{"formula": "KNa2YCl6", "sg": "R3", "case": "Te-on-Cl substitution (Te_Cl) (site 1 of 2), site fraction 1/18", "xc": "r2SCAN+D3(BJ)-ATM", "net spin moment of the cell [μB]": 1, "largest spin moment on one atom [μB]": 0.645}